SbSeS (Cm) was studied in r2SCAN+D3(BJ) (remark: doubtful: the cell and its end members may not have kept one structure), where its mixing energy relative to SbSe₂ and SbS₂ in the C2/m structure equals 8.822 meV per atom.
Within r2SCAN+rVV10, Sb₂Se₃S (Cm) (remark: doubtful: it includes the strain energy of another functional's geometry) is found to have a mixing energy relative to SbSe₂ and SbS₂ in the C2/m structure of -5.450 meV per atom.